At the VASP (PBEsol with hybrid band edges) level, InSe containing 10^17.8 Cd atoms/cm³, grown at 650 °C and anion richness 0.9 (0 = anion-poor, 1 = anion-rich) shows a log10 p (cm^-3) of 1.415 and a log10 of the compensating charge density in cm⁻³ of 17.9.

According to VASP (PBEsol), GaSb containing 10^18.5 Zn atoms/cm³, grown at 700 °C and anion richness 0 (0 = anion-poor, 1 = anion-rich) has a log10 p (cm^-3) of 19.74, an acceptor ionization energy of 0.0105 eV and a thermodynamic supersaturation of -0.660 eV.

According to VASP (PBEsol), ZnTe containing 10^17.5 Li atoms/cm³, grown at 450 °C and anion richness 1 (0 = anion-poor, 1 = anion-rich) has a log10 p (cm^-3) of 17.87, an acceptor ionization energy of 0.0447 eV, a log10 of the solid solubility limit in atoms/cm³ of 19.87 and a thermodynamic supersaturation of -0.590 eV.

At the VASP (PBEsol with hybrid band edges) level, 1000 °C-grown Si with 10^20.1/cm³ B doping shows a log10 p (cm^-3) of 20.10, an acceptor ionization energy of 0.0274 eV and a thermodynamic supersaturation of 0.266 eV.

According to our DFT code (r²SCAN), Ge, doped with 10^20 cm⁻³ Ga, grown at 900 °C has a log10 p (cm^-3) of 20.00 and a thermodynamic supersaturation of -0.715 eV.

According to our DFT code (r²SCAN), WS₂ containing 10^20.5 Nb atoms/cm³, grown at 1100 °C and anion richness 0.85 (0 = anion-poor, 1 = anion-rich) has a log10 p (cm^-3) of 20.50 and a thermodynamic supersaturation of -0.283 eV.

According to our DFT code (r²SCAN), GaAs containing 10^19 Be atoms/cm³, grown at 600 °C and anion richness 0.5 (0 = anion-poor, 1 = anion-rich) has a log10 p (cm^-3) of 19.00 and a thermodynamic supersaturation of -0.545 eV.

At the VASP (PBEsol with hybrid band edges) level, lithium-doped ZnTe containing 10 mol% CdTe, with a dopant concentration of 10^19.3 cm⁻³, grown at 1000 °C and anion share 1 shows a log10 p (cm^-3) of 18.68, a log10 of the compensating charge density in cm⁻³ of 18.83 and a thermodynamic supersaturation of -0.341 eV.